PBEsol run on CaGeRu3Sn in P-6m2 finished: volume = 18 Å3/atom
PBEsol run on Ba2S4Si in Ama2 finished: softest optical mode frequency at q = 0 (negative if unstable) = 37.58 cm-1, average high-frequency dielectric constant = 4.893, static refractive index n(0) averaged over directions = 2.212
LC-ωPBE run on zircon-type O4SiZr, (110) in-plane biaxial strain of +1.5% finished: calculated band-gap energy = 12.2 eV; vs measured: unstrained O4SiZr (body-centred tetragonal, I41/amd): band gap 6.5 eV (approximate)
PET-OMAD-S (machine-learned potential) run on δ-HfN, under +5.4% shear between [001] and [110] finished: softest optical mode frequency at q = 0 (negative if unstable) = 496.1 cm-1
PBEsol run on AlO3Sc in Pmc21 finished: me* = 1.49 m₀
r²SCAN run on CuY3N2S2 in P-4m2 finished: ΔHf = -1.5 eV atom⁻¹
PBEsol run on In2NiPd3 in P-3m1, in the NiCu3In2 lattice finished: softest optical mode frequency at q = 0 (negative if unstable) = 95.28 cm-1
SevenNet-0 (machine-learned potential) run on AgCu2Pd3 in P-3m1 finished: vt (polycrystal) = 1.414 km/s, Debye characteristic temperature from elastic data = 194.7 K